First-principles data

* hexagonal lanthanum sesquioxide, interstitial H neighboring substitutional Si on the La site, spin-1/2 center with charge +1 and roughly C1 symmetry: DD-PBE0 on HSE06 geometries (remark: this charge is never the stable one; probably depends on the cell's size) summed spin population Σρ(H) 0.00 electrons, summed spin population Σρ(La) 0.55 electrons, summed spin population Σρ(O) 0.44 electrons, summed spin population Σρ(Si) 0.00 electrons